Calculated properties

r2SCAN gives a (131)-oriented surface of monoclinic HgCd5O6 (C2/m) (terminated by HgCd5O6 over HgCd5O6) an outer atoms move out from slab middle (O) of 0.03 Å, an outer atoms move out from slab middle (Cd) of -0.01 Å and an outer atoms move out from slab middle (Hg) of 0.17 Å.

r2SCAN predicts that a neutral Ga vacancy in Dy4PdGa12 (Im-3m) (site 12d at 0.25 0 0.5, Ga-rich) has a formation energy of 1.09 eV.

PBE0 gives the complex formed by a F interstitial defect and a Ge dopant on a Zr site in m-zirconium dioxide (remark: Ge_Zr–F_i can rearrange into a lower defect) a transition level above valence band (0/-1) of 2.00 eV and a transition level above valence band (-1/-3) of 4.24 eV.

HSE06 predicts that Cd on Ga's site next to interstitial H in wurtzite GaN (P63mc) has a net spin moment (charge 0) of 0 μB.

r2SCAN gives a (01-11)-oriented surface of trigonal Co2AlSi2 (P-3m1) (terminated by Si over Co) a surface energy of 1.82 J/m2.

r2SCAN predicts that the (100) surface of beta-Ga2O3 (C2/m) (ending in O over GaO) has a surface energy of 0.68 J/m2.

r2SCAN with HSE06 band edges gives F on Te's site in Be5Te3Se2 (I-4m2) (site 4f at 0 0.5 0.64) an emission width at 300 K (hole capture at charge 0) of 0.47 eV.

r2SCAN+rVV10 gives a (110)-oriented surface of rock-salt calcium telluride (Fm-3m) (terminated by CaTe over CaTe) a surface energy of 0.81 J/m2.

r2SCAN predicts that the (001) surface of Hf5B6 (Cmmm) (ending in Hf2B4 over Hf3B2) has a work function of 4.27 eV.

HSE06 predicts that a (001)-oriented surface of pre-perovskite PTO (I4/m) (terminated by PbTiO3 over PbTiO3, from the bulk band edges) has an electron affinity of 2.74 eV.

HSE06 gives a S vacancy in trigonal AgScS2 (P-3m1) (remark: further charges may be stable) a transition level above valence band (+2/0) of 1.05 eV and a transition level below conduction band (+2/0) of 0.89 eV.

HSE06 gives the complex formed by a Si vacancy and a P dopant on a Ge site in zinc-blende Si0.5Ge0.5 (ordered mixed crystal) a transition level above valence band (+1/0) of 0.11 eV, a transition level below conduction band (+1/0) of 0.98 eV, a transition level above valence band (0/-1) of 0.46 eV, a transition level below conduction band (0/-1) of 0.63 eV, a transition level above valence band (-1/-2) of 0.84 eV and a transition level below conduction band (-1/-2) of 0.25 eV.

r2SCAN predicts that a (110)-oriented surface of AuCu3-type lanthanum tristannide (terminated by half a plane of Sn over LaSn) has an outer atoms move out from slab middle (Sn) of -0.21 Å.

HSE06 predicts that the complex formed by a Sc dopant on a Hf site and a S dopant on an O site in monoclinic hafnia (P2_1/c) (remark: the host may rearrange around S_O–Sc_Hf(+7); S_O–Sc_Hf(+7) may not be converged; a level of S_O–Sc_Hf may be missing; shallow levels aren't counted) has a highest stable charge of 7 e.

HSE06 predicts that a (110)-oriented surface of cubic Zn3BeSe4 (P-43m) (terminated by ZnBeSe2 over Se, from the bulk band edges) has an electron affinity of 3.40 eV.

r2SCAN+rVV10 with HSE06 band edges predicts that a Se-on-Sb antisite in příbramite (copper antimony diselenide) (Pnma) has a unpaired electrons (charge 0) of 1 and a unpaired electrons (charge -1) of 0.00.